Computed values

- Zn3Au3Ti2 (space group R3m): r²SCAN average atomic basin volume of titanium from Bader analysis 10.2 Å^3, average atomic basin volume of gold from Bader analysis 21.9 Å^3, average atomic basin volume of zinc from Bader analysis 13.4 Å^3
- Hf6AuAs2 (space group P-62m): r²SCAN average atomic basin volume of hafnium from Bader analysis 17.1 Å^3, average atomic basin volume of gold from Bader analysis 25.5 Å^3, average atomic basin volume of arsenic from Bader analysis 24.6 Å^3
- C12H24Br8Fe3N24 (space group P-3): r2SCAN+rVV10 average atomic basin volume of iron from Bader analysis 11.0 Å^3, average atomic basin volume of carbon from Bader analysis 8.8 Å^3, average atomic basin volume of nitrogen from Bader analysis 11.7 Å^3, average atomic basin volume of hydrogen from Bader analysis 5.9 Å^3, average atomic basin volume of bromine from Bader analysis 40.6 Å^3
- La2MgZn2 (space group P4/mbm): r²SCAN average atomic basin volume of lanthanum from Bader analysis 27.0 Å^3, average atomic basin volume of magnesium from Bader analysis 19.0 Å^3, average atomic basin volume of zinc from Bader analysis 31.1 Å^3
- ZnNiMgSc (space group F-43m): r²SCAN average atomic basin volume of scandium from Bader analysis 11.4 Å^3, average atomic basin volume of magnesium from Bader analysis 5.8 Å^3, average atomic basin volume of nickel from Bader analysis 23.8 Å^3, average atomic basin volume of zinc from Bader analysis 23.1 Å^3
- Sn3AlPt2Ca2 (space group Cm): r²SCAN average atomic basin volume of calcium from Bader analysis 14.0 Å^3, average atomic basin volume of platinum from Bader analysis 29.6 Å^3, average atomic basin volume of aluminum from Bader analysis 11.2 Å^3, average atomic basin volume of tin from Bader analysis 25.7 Å^3
- IrAlO4 (space group Cmmm): r²SCAN average atomic basin volume of aluminum from Bader analysis 3.3 Å^3, average atomic basin volume of iridium from Bader analysis 11.0 Å^3, average atomic basin volume of oxygen from Bader analysis 11.2 Å^3
- Sr6PN (space group C2/m): r2SCAN+rVV10 average atomic basin volume of strontium from Bader analysis 36.9 Å^3, average atomic basin volume of phosphorus from Bader analysis 46.2 Å^3, average atomic basin volume of nitrogen from Bader analysis 24.3 Å^3
- Yb3Ge8 (space group P-1): r²SCAN average atomic basin volume of ytterbium from Bader analysis 16.5 Å^3, average atomic basin volume of germanium from Bader analysis 23.0 Å^3
- SnPd4Sb3 (space group Imm2): r²SCAN average atomic basin volume of palladium from Bader analysis 18.7 Å^3, average atomic basin volume of tin from Bader analysis 20.6 Å^3, average atomic basin volume of antimony from Bader analysis 22.7 Å^3
- C19H20O4 (space group P1): r2SCAN+rVV10 average atomic basin volume of carbon from Bader analysis 8.8 Å^3, average atomic basin volume of hydrogen from Bader analysis 6.4 Å^3, average atomic basin volume of oxygen from Bader analysis 16.9 Å^3
- Zn3La3SbSi2O14 (space group P321): r²SCAN average atomic basin volume of lanthanum from Bader analysis 19.3 Å^3, average atomic basin volume of zinc from Bader analysis 9.7 Å^3, average atomic basin volume of antimony from Bader analysis 8.9 Å^3, average atomic basin volume of silicon from Bader analysis 2.9 Å^3, average atomic basin volume of oxygen from Bader analysis 14.6 Å^3
- CuRh14Mn (space group P4/mmm): r²SCAN average atomic basin volume of manganese from Bader analysis 9.8 Å^3, average atomic basin volume of rhodium from Bader analysis 14.1 Å^3, average atomic basin volume of copper from Bader analysis 10.5 Å^3
- Ni4Co2Zr (space group I4/mmm): r²SCAN average atomic basin volume of zirconium from Bader analysis 12.7 Å^3, average atomic basin volume of cobalt from Bader analysis 11.2 Å^3, average atomic basin volume of nickel from Bader analysis 12.4 Å^3
- La2MgSn (space group Fm-3m): r²SCAN average atomic basin volume of lanthanum from Bader analysis 28.1 Å^3, average atomic basin volume of magnesium from Bader analysis 24.1 Å^3, average atomic basin volume of tin from Bader analysis 42.2 Å^3
- CoLiN (space group Pnma): r²SCAN average atomic basin volume of lithium from Bader analysis 3.3 Å^3, average atomic basin volume of cobalt from Bader analysis 13.4 Å^3, average atomic basin volume of nitrogen from Bader analysis 13.5 Å^3